[r2SCAN meta-GGA] Rb3Li2GaF9 (P-3m1): Vzz at the Li nucleus = -0.01 ×10²¹ V/m², Vzz at the Ga nucleus = 0.01 ×10²¹ V/m²